Calculated properties

the reaction Ru(Me-amd)2(CO)2* → Ru(CH3NC(CH3)NCH2)(Me-amd)(CO)2* + H* on Ru(10-15) precovered with 5.9 Si per nm² (1.69 nm² cell, Me-amd: N,N'-dimethylacetamidinate) was studied in harmonic transition-state theory on RPBE//rev-vdW-DF2 (remark: may be too fast, as any rise to the separated fragments isn't counted), where its log10 of the reactive uptake coefficient per gas-surface collision at T = 300 °C equals -18.3. The recoil ejection of Ti from the surface of fluorinated anatase TiO2(001), with 4.7 terminal F per nm² (kick along the outward normal to the Ti atom, which has 5 Ti-O bonds to the surface and lies 1.67 Å below the highest atom, 1.28 nm² cell at 0 K) was studied in r2SCAN molecular dynamics (remark: not checked against measurements; the free atom's calculated spin isn't the real one's), where its threshold energy for recoil ejection of Ti in the form of TiO2 equals 15.7 eV. The ligand transfer F* + CCl4 → Cl* + CFCl3, which hands Cl to a top Hf atom (originally bonded to 6 F) on amorphous form of HfF4 (1.39 nm² cell) was studied in r2SCAN+rVV10 (remark: this method missed its lab check on barriers; one site of one small amorphous model; the saddle may be that of another motion), where its activation energy from the adsorbed state equals 0.48 eV, its ΔE_TS (relative to the separated reactants) equals -0.01 eV, its barrier for the reverse step, starting from the adsorbed products equals 0.31 eV and its overall activation energy with desorption included, taken as the largest climb from any state to a later one equals 0.48 eV. The solute Co on the (111) surface of Rh (Fm-3m) (unreconstructed, with the B step (close-packed, with a triangular microfacet), on the vicinal (332) surface with terraces 12.3 Å wide, one Co per 8.0 Å of step, with Co in place of a top-layer Rh atom in the terrace's middle) was studied in RPBE on rescaled PBEsol geometries, where its magnetic moment on the Co atom equals 1.9 μ_B.